Simulation summary

RPBE on rescaled r2SCAN geometries gives a free-standing [2-1-10] nanowire (d = 1.21 nm) of MoP (space group #187) (26 atoms per unit cell, composition Mo13P13, T = 300 K, transport along the wire axis) (remark: not checked against measurements; functionals differ widely on its moments) a bulk-normalized conductivity (CRTA, same τ as bulk) of 0.246 and a ratio of majority-spin to total ballistic conductance of 46 %.
r²SCAN gives an unsupported (11-20) film with a thickness of 0.32 nm, made of Pd2Si (space group #189) (5 atomic planes, asymmetric terminations, upper surface ending in Pd and cut 0.44 Å above the next Pd plane, 300 K, current parallel to [1-100]) (remark: not checked against measurements) a bulk-normalized conductivity (CRTA, same τ as bulk) of 0.595.